Computed values

hafnium gallium tin nitride (Hf4GaSnN2) (P-6m2, hexagonal), (11-20) surface plane, 4.8 Å slab; r2SCAN; work function 3.5 eV
TiPdAl (P63/mmc), (10-10) surface, 15.4 Å film; r2SCAN+SOC; work function 4.9 eV
W2N3, O substituting for N (3-fold site) in a sheet, 1 in 21; r2SCAN; work function 7.2 eV
Ti-Fe-Ir compound Ti3FeIr2 (P4/mmm, tetragonal), (101) surface plane, 11.2 Å slab; BLYP; work function 2.7 eV
uranium nickel arsenide (UNi2As2) (P4/nmm, tetragonal), (100) surface plane, 4.1 Å slab; PBEsol+SOC (remark: doubtful); work function 4.5 eV
Y-Ag-Zn compound Y3AgZn2 (P4/mmm, tetragonal), (101) surface plane, 6.7 Å slab; r2SCAN; work function 3.4 eV
Pd-Au-Ag compound PdAu4Ag3 (I4/mmm, tetragonal), (100) surface plane, 10.1 Å slab; PBEsol; work function 4.9 eV
Ag-Pd-Sn compound Ag2Pd3Sn (C2/m, monoclinic), (010) surface plane, 8.3 Å slab; r2SCAN; work function 4.6 eV
Y3Ru2Ge4 (C2/m), (010) surface, 8.6 Å film; N12; work function 3.5 eV
GaMo4GeC2 (P-6m2, hexagonal), (11-20) surface plane, 4.6 Å slab; LDA; work function 4.5 eV
titanium niobium carbide (TiNb2C) (P6_3/mmc, hexagonal), (10-10) surface plane, 13.3 Å slab; vdW-DF; work function 3.1 eV
PtSeTe (C2/m), (010) surface, 8.0 Å film; mBEEF; work function 5.3 eV
Ti3Ta (Imm2), (100) surface, 7.0 Å film; r2SCAN; work function 3.3 eV
VSn2 (P6222), (0001) surface, 9.7 Å film; PBEsol (remark: doubtful); work function 4.2 eV
hafnium nickel germanide (Hf4NiGe) (I422, tetragonal), (100) surface plane, 12.9 Å slab; r2SCAN-L; work function 3.1 eV
Mg-In compound Mg7In2 (P-31m, trigonal), (11-20) surface plane, 5.5 Å slab; PBEsol+D3(BJ) (remark: doubtful: the cells may differ in a second way, such as a distortion that only some of them made, so their differences needn't come from the stated change); work function 3.8 eV
Ru4Rh3 (P63/m), (0001) surface, 10.7 Å film; PBEsol; work function 5.3 eV
Ag2SnSe3 (Imm2), (010) surface, 18.9 Å film; r2SCAN; work function 5.1 eV
PdNiAuIn2 (P3m1), (11-20) surface, 8.8 Å film; HSE06; work function 4.4 eV
Ba-Ir-In compound BaIrIn2 (R3m, rhombohedral), (11-20) surface plane, 9.3 Å slab; r2SCAN; work function 3.2 eV
VAgAl2 (P4/mmm), (110) surface, 7.8 Å film; HSE12s; work function 4.4 eV
Nb-Au compound NbAu2 (P6/mmm, hexagonal), (10-10) surface plane, 12.0 Å slab; PBEsol; work function 5.4 eV
silver indium antimonide (AgIn5Sb) (I4mm, tetragonal), (100) surface plane, 6.6 Å slab; HSE06 (remark: doubtful: the cells may differ in a second way, such as a distortion that only some of them made, so their differences needn't come from the stated change); work function 3.9 eV
Ag-Zn compound Ag4Zn3 (I4/mmm, tetragonal), (100) surface plane, 6.1 Å slab; HSE06 (remark: doubtful: the cells may differ in a second way, such as a distortion that only some of them made, so their differences needn't come from the stated change); work function 4.1 eV
Ca-Au-Zn compound CaAu2Zn5 (Immm, orthorhombic), (100) surface plane, 9.5 Å slab; vdW-DF-C09; work function 3.4 eV
Sc4ZrN5 (Immm), (010) surface, 8.9 Å film; HSE12s (remark: doubtful); work function 2.1 eV
AgP2VS6, sheet; LDA (remark: not the ground state); work function 5.6 eV
Sc3PdAl3Si2 (P-62m), (10-10) surface, 22.8 Å film; WC; work function 3.0 eV
In4PAs3 (R-3m), (10-10) surface, 5.7 Å film; PBEsol; work function 4.6 eV
cobalt telluride (CoTe2) (C2/m, monoclinic), (110) surface plane, 10.0 Å slab; HSE12s; work function 5.0 eV
Ta-W compound TaW6 (R-3, rhombohedral), (10-10) surface plane, 3.4 Å slab; PBEsol; work function 4.7 eV
U-Ir compound UIr3 (Pm-3m, cubic), (111) surface plane, 4.6 Å slab; r2SCAN+SOC; work function 4.0 eV